Simulation summary

At the r²SCAN+rVV10 level, a free-standing (111) film of 5 cation layers cut from cubic P-43m HfO2 (at +3% biaxial strain, bare, held to its symmetry) (remark: not checked against measurements; keeps its phase only while its symmetry is held) shows a surface stress along the cell's 7.38 Å edge (positive if tensile) of 5.39 N/m, a surface stress perpendicular to the cell's 7.38 Å edge (positive if tensile) of 5.39 N/m and a magnitude of the shear surface stress along the cell's 7.38 Å edge of 0.00 N/m.